DFT results

hydrogen-terminated Si(111) surface with one H atom bonded to each topmost Si, reaction Si-H* + BCl3 → Si-BCl2* + HCl (ligand exchange on a hydrogen-ended surface), 1.15 nm² supercell; HSE06-D3(BJ)//r2SCAN+rVV10 (remark: its k-points omit Γ, so the gap may be too wide); slab LUMO energy relative to vacuum after the reaction step (any gaseous product removed): -3.56 eV